compound, space group, method, result
Ta2P3Se8, Pbam, r2SCAN+rVV10, states at the Fermi level 0.29 per eV per atom
Ba4Cu3SnO9, Pm-3n, r²SCAN, mean spins with what they induce (Cu) 0.65 μB
NiIrO4, Cmmm, r2SCAN+U, colour CIELAB (L*) 71; colour CIELAB (a*) -7; colour CIELAB (b*) 10; colour CIELAB (C*) 12
CaMg14Bi, Amm2, r²SCAN, energy of formation -0.04 eV per atom
Ag2MgInS4, I-4, r²SCAN, unscreened plasma energy of free electrons 1.87 eV; lowest plasmon 14.55 eV; sunlight absorbed by an opaque piece 80 %; daylight through a 10 nm film 89 %; width of hyperbolic range 0.00 eV; mean interband ε2 from 800 to 2500 nm 3.9
Ba2PtSi, P21/m, r²SCAN, colour CIELAB (L*) 69; colour CIELAB (a*) 1; colour CIELAB (b*) 1; colour CIELAB (C*) 1
NiCo2SiO4, Cm, r2SCAN+U, gap slope with pressure 4.3 meV/GPa; theoretical gap slope with log volume -0.51 eV; log moment slope with log volume 0.08; hydrostatic bulk modulus 119 GPa
NbPd2Ge3, Pmc21, r²SCAN, plasma frequency 3.59 eV; rms Fermi velocity 4.73 ×10⁵ m/s; resistivity times mean free path 18.8 ×10⁻¹⁶ Ω m²; lowest plasma frequency 2.29 eV; highest plasma frequency 4.70 eV; resistivity times mean free path along best axis 11.1 ×10⁻¹⁶ Ω m²
Fr2SiTe3, C2/m, r2SCAN+rVV10, mean Bader basin volume (Fr) 46.4 Å³; mean Bader basin volume (Si) 16.4 Å³; mean Bader basin volume (Te) 53.6 Å³
BaRh2P2, C2/c, r²SCAN, field gradient Vzz (Ba) 3.80 ×10²¹ V/m²; field gradient's asymmetry (Ba) 0.80; quadrupole coupling size (Ba) 21.7 MHz; highest NQR line (Ba) 11.9 MHz; field gradient Vzz (Rh) -3.64 ×10²¹ V/m²; field gradient's asymmetry (Rh) 0.62
YCuZnIn, F-43m, r²SCAN, mean Bader basin volume (Y) 15.4 Å³; mean Bader basin volume (Cu) 18.4 Å³; mean Bader basin volume (Zn) 18.6 Å³; mean Bader basin volume (In) 22.4 Å³
Na3YbF7, Cm, r²SCAN, resistivity times mean free path along worst axis 920 ×10⁻¹⁶ Ω m²; spin polarisation of current -100 %
BaYIO6, P312, HSE, theoretical least direct gap 4.17 eV; theoretical band gap with spin-orbit coupling 4.17 eV; theoretical least direct gap with spin-orbit coupling 4.17 eV
S4Br2O15, P1, r2SCAN+rVV10, nearest neighbours (S–O) 1.41 Å; nearest neighbours (Br–O) 1.78 Å
Sc4InSbN2, P-6m2, r²SCAN, states at the Fermi level 0.48 per eV per atom
Hf4ZnGa10Al, P4mm, r²SCAN, quadrupole coupling size (Al) 12.5 MHz; highest NQR line (Al) 3.75 MHz